Computed values

compound	symmetry	case	method	remark	result
4H-SiC	P63mc	interstitial C, net spin 0 μB at charge +2 and 1 μB at charge +1	DD-r2SCAN	such values missed their lab check	photon energy of vertical emission on electron capture at charge +2, if radiative 1.91 eV; vertical photoionization energy for electron emission from charge state +1 2.97 eV; vertical emission energy for recombination of a valence band hole with the defect in charge state +1 0.53 eV; E_opt (vertical), hole photoionization to the valence band from charge +2 1.59 eV
monoclinic HfO2	P21/c	Rh on Hf's site, net spin 1 μB at charge 0 and 0 μB at charge -1	DD-r2SCAN	the host also self-traps holes; such values missed their lab check	vertical emission energy for recombination of a valence band hole with the defect in charge state -1 1.38 eV; E_opt (vertical), hole photoionization to the valence band from charge 0 3.04 eV
beta-Si3N4	P63/m	interstitial Ti, net spin 3 μB at charge +1 and 2 μB at charge 0	HISS	one charge is never the lowest (negative U); such values missed their lab check	photon energy of vertical emission on electron capture at charge +1, if radiative 0.13 eV; vertical photoionization energy for electron emission from charge state 0 1.51 eV; vertical emission energy for recombination of a valence band hole with the defect in charge state 0 5.12 eV; E_opt (vertical), hole photoionization to the valence band from charge +1 6.49 eV
diamond cubic Si	Fd-3m	Sb on Si's site next to interstitial N, net spin 0 μB at charge +2 and 1 μB at charge +1	r2SCAN	one charge would lose its carrier to a band; such energies were too low in their lab check	photon energy of vertical emission on electron capture at charge +2, if radiative 0.75 eV
GaN	-	Hg dopant on a Ga site, spin magnetic moments of 2 and 1 μB in charge states +1 and 0, respectively	DD-r2SCAN	such values missed their lab check	photon energy of vertical emission on electron capture at charge +1, if radiative 2.73 eV; vertical photoionization energy for electron emission from charge state 0 3.60 eV; vertical emission energy for recombination of a valence band hole with the defect in charge state 0 0.09 eV; E_opt (vertical), hole photoionization to the valence band from charge +1 0.96 eV
alpha-quartz SiO2	-	As dopant on a Si site adjacent to a H interstitial defect, total spin moment of 1 μB in the +1 charge state and 0 μB in the 0 charge state, with a metastable structure in the +1 charge state	HISS	it has rearranged away from the named sites; one charge is never the lowest (negative U); such values missed their lab check	photon energy of vertical emission on electron capture at charge +1, if radiative 5.03 eV; vertical photoionization energy for electron emission from charge state 0 8.37 eV; vertical emission energy for recombination of a valence band hole with the defect in charge state 0 0.60 eV; E_opt (vertical), hole photoionization to the valence band from charge +1 3.94 eV